HSE06 run on AgF (Cmcm) finished: theoretical direct gap Eg^dir = 1.98 eV; vs experiment: AgF (Fm-3m): smallest direct gap 4.63 eV (single crystal, direct transition at zone centre)
HSE06 run on Bi2TeO6 (Aea2) finished: formation energy = -1.08 eV per atom